Computed values

LAK on r2SCAN geometries run on amorphous InGaZnO4 (a-InGaZnO4), Zn atom (bonded to 4 O at 1.94 to 2.02 Å), pristine, quenched model 5 (remark: such values missed their lab check; a learned potential made the glass; the sign means little, as η is near 1) finished: electric quadrupole interaction constant C_Q(⁶⁷Zn) = -18.5 MHz
r2SCAN run on amorphous In-Ga-Zn oxide (In:Ga:Zn = 5:1:3), Zn atom (bonded to 4 O at 1.93 to 2.04 Å) (the higher in coupling of 2 such), defect-free, quenched sample 3 (remark: such values missed their lab check; a learned potential made the glass) finished: electric quadrupole interaction constant C_Q(⁶⁷Zn) = 20.3 MHz, asymmetry ηQ of the quadrupole coupling tensor = 0.33
LAK on r2SCAN geometries run on amorphous In-Ga-Zn oxide (In:Ga:Zn = 2:1:2), Zn atom (bonded to 4 O; 2.05 Å from the defect) at an O vacancy (charge +2; the missing O was bonded to 2 In, 1 Ga and 1 Zn; nearest metals Zn at 2.0 Å, Ga at 2.4 Å, In at 2.4 Å, In at 2.4 Å and Zn at 3.2 Å) (remark: such values missed their lab check; a learned potential made the glass; includes a lasting rearrangement of the glass) finished: electric quadrupole interaction constant C_Q(⁶⁷Zn) = 30.9 MHz
HSE06 on r2SCAN geometries run on amorphous In-Ga-Zn oxide (In:Ga:Zn = 2:1:1), Zn atom (bonded to 4 O; 3.59 Å from the defect) at an O vacancy (charge 0; the missing O was bonded to 3 In and 1 Zn; nearest metals Zn at 1.7 Å, In at 2.1 Å, In at 2.1 Å, In at 2.6 Å and In at 3.5 Å) (remark: such values missed their lab check; a learned potential made the glass) finished: electric quadrupole interaction constant C_Q(⁶⁷Zn) = 26.1 MHz
r2SCAN run on a-In–Ga–Zn–O with cation ratio In:Ga:Zn = 5:1:6, Zn atom (bonded to 5 O; 3.06 Å from the defect) at interstitial H (charge -1; as a hydroxyl; nearest metals In at 2.2 Å, Zn at 2.4 Å, Zn at 2.5 Å, In at 2.5 Å and In at 2.9 Å) (remark: such values missed their lab check; a learned potential made the glass; metals trap two of the electrons, and in HSE06 such forms are almost never as stable as charge +1; includes a lasting rearrangement of the glass) finished: electric quadrupole interaction constant C_Q(⁶⁷Zn) = 12.4 MHz, asymmetry ηQ of the quadrupole coupling tensor = 0.79
HSE06 on r2SCAN geometries run on amorphous oxide of Ga and Zn in the atomic ratio 1:1, Zn atom (neighbours O at 1.91, 1.94 and 2.03 Å; H at 1.64 Å; nearest metal Zn at 2.99 Å; 1.64 Å from the defect) at an O vacancy holding one H (charge -1; as H on metal; the missing O was bonded to 2 Ga and 2 Zn; nearest metals Ga at 1.3 Å, Zn at 1.8 Å, Zn at 2.1 Å, Zn at 3.2 Å and Zn at 3.4 Å) (remark: such values missed their lab check; a learned potential made the glass; metals trap two of the electrons, and in HSE06 such forms are almost never as stable as charge +1) finished: electric quadrupole interaction constant C_Q(⁶⁷Zn) = 16.9 MHz, asymmetry ηQ of the quadrupole coupling tensor = 0.83
r2SCAN run on a-In–Ga–Zn–O with cation ratio In:Ga:Zn = 1:1:4, Zn atom (bonded to 4 O and 1 H; to 4 O without the defect; 1.79 Å from the defect) at an O vacancy holding two H (charge +2; as one H on metal and a hydroxyl; the missing O was bonded to 4 Zn; nearest metals Zn at 2.0 Å, Zn at 2.3 Å, Zn at 2.3 Å, Zn at 2.3 Å and Zn at 3.5 Å) (remark: such values missed their lab check; a learned potential made the glass) finished: electric quadrupole interaction constant C_Q(⁶⁷Zn) = 14.4 MHz, asymmetry ηQ of the quadrupole coupling tensor = 0.11
r2SCAN run on amorphous In-Ga-Zn oxide (In:Ga:Zn = 1:3:2), Zn atom (bonded to 4 O; 3.55 Å from the defect) at an O vacancy holding one H (charge +1; as H on metal; the missing O was bonded to 2 In, 1 Ga and 1 Zn; nearest metals In at 2.1 Å, In at 2.2 Å, Ga at 2.2 Å, Zn at 2.6 Å and Zn at 3.6 Å) (remark: such values missed their lab check; a learned potential made the glass) finished: electric quadrupole interaction constant C_Q(⁶⁷Zn) = 20.7 MHz, asymmetry ηQ of the quadrupole coupling tensor = 0.77
r2SCAN run on a-In–Ga–Zn–O with cation ratio In:Ga:Zn = 4:2:3, Zn atom (bonded to 3 O; 3.50 Å from the defect) at an O vacancy holding one H (charge +1; as H on metal; the missing O was bonded to 2 In and 2 Zn; nearest metals Zn at 1.8 Å, Zn at 1.9 Å, In at 2.0 Å, In at 2.6 Å and In at 3.7 Å) (remark: such values missed their lab check; a learned potential made the glass) finished: electric quadrupole interaction constant C_Q(⁶⁷Zn) = 47.9 MHz, asymmetry ηQ of the quadrupole coupling tensor = 0.34